compound  symmetry  case  functional  remark  result
PbHg2S3  Cc  -  PBE0  doubtful: it relaxed to a cell whose proportions differ from the given one's by over 8%  cell volume per atom 28.3 Å^3/atom
triclinic barium tin lead oxide (Ba₂Sn₃PbO₆)  P1, no. 1  -  BEEF-vdW  -  cell volume per atom 22.6 Å^3/atom
hydrogen bromide phase III  -  pressure: 1.5 GPa  vdW-DF-cx  without LO-TO splitting  highest Γ-point phonon frequency 1796 1/cm
half-Heusler TaIrSn  -  -  rSCAN  -  cell volume per atom 19.8 Å^3/atom
hexagonal titanium tantalum aluminum carbide (TiTaAlC)  P6̄m2, no. 187  -  GGA-PBEsol  -  enthalpy of formation -0.72 eV/atom
rhombohedral platinum nickel selenide (PtNi₃Se₆)  R3, no. 146  -  TM  -  DOS within ~0.2 eV of E_F 0.537 states/eV per atom
orthorhombic Rh₂PtCu₂Al₃ intermetallic  Cmm2, no. 35  -  GGA-PBEsol  -  theoretical density 9.479 g cm⁻³; nearest-neighbor distance averaged over all atoms 2.532 Å; lattice parameter a 5.476 Å; b 7.145 Å; unit cell dimension c 5.452 Å; average distance from the Rh site to its 12 nearest neighbors 2.670 Å
trigonal cesium cadmium thallium chloride (CsCdTlCl₆)  P312, no. 149  biaxially strained by -0.75% in the (0001) plane  rev-vdW-DF2  -  cell volume per atom 34.7 Å^3/atom